Computed values

Compound	Space group	Case	Method	Lattice parameter a [Å]	Unit cell dimension c [Å]	Mean dopant–neighbour distance over the 7 closest atoms [Å]	ΔV_atom/V_atom [%]
Ru2B3	P6_3/mmc	point defect Ga_Ru, x_Ga = 25%	r2SCAN	2.926	13.09	2.328	3.731